Simulation summary

Q: What does LDA give for Ca2Ir3RuSi4 (P-4m2)?
A: The DOS near E_F (about ±0.4 eV) is 0.457 states/eV per atom.

Q: What does r2SCAN+rVV10 give for rhodium-site ruthenium (5-fold site) in HfRh6Si4 (P-6m2) (1/18 substitution)?
A: The DOS near E_F (about ±0.4 eV) is 0.381 states/eV per atom.

Task: estimate the PBEsol result for antimony-site germanium in CSbTi6 (R-3) (1/4 substitution).
Answer: DOS near E_F (about ±0.4 eV) 0.886 states/eV per atom

Q: What does r2SCAN give for C2Eu (I4/mmm)?
A: The DOS near E_F (about ±0.4 eV) is 1.890 states/eV per atom, the DOS spin polarization near E_F is 94.43 % and the max. atomic spin moment m_s is 6.639 μ_B.